PET-OMAD-S (machine-learned potential) predicts that Ta4GaB [P4/mcc] (remark: without LO-TO splitting) has a top zone-centre optical mode of 573 1/cm.
PET-OMat-S (machine-learned potential) predicts that cubic CoIrAl [F-43m] (remark: without LO-TO splitting) has a top zone-centre optical mode of 298 1/cm.
BEEF-vdW gives TaZnIn2 [P4/mmm] (remark: without LO-TO splitting) a top zone-centre optical mode of 176 1/cm.
PBEsol gives hexagonal MgPbSSe [P-6m2] (under biaxial strain of +1.6% in the (0001) plane, other dimensions fixed) (remark: without LO-TO splitting) a top zone-centre optical mode of 336 1/cm.
PBEsol gives Tl2CdTiS4 [I-42m] (remark: without LO-TO splitting) a top zone-centre optical mode of 405 1/cm.
MACE-MPA-0 (machine-learned potential) predicts that tetragonal Fe6PtPdAg2 [P4mm] (remark: without LO-TO splitting) has a top zone-centre optical mode of 209 1/cm.
HSE06 predicts that tetragonal PdNiSn [P4/nmm] (remark: without LO-TO splitting) has a top zone-centre optical mode of 242 1/cm.
GAM gives tetragonal Co2NiSn [P4/mmm] (remark: doubtful; without LO-TO splitting) a top zone-centre optical mode of 271 1/cm.
MACE-MPA-0 (machine-learned potential) gives In3GaSb4 [R-3m] (remark: without LO-TO splitting) a top zone-centre optical mode of 107 1/cm.
EAM (force field) predicts that tetragonal Fe3Co3Ni [I4mm] (remark: without LO-TO splitting) has a top zone-centre optical mode of 299 1/cm.
PBEsol predicts that tetragonal Ba2SrAlO [P4/mmm] (remark: without LO-TO splitting) has a top zone-centre optical mode of 229 1/cm.
rev-vdW-DF2 gives rhombohedral Pb2SbTaO6 [R-3] (under 6 GPa pressure) (remark: without LO-TO splitting) a top zone-centre optical mode of 747 1/cm.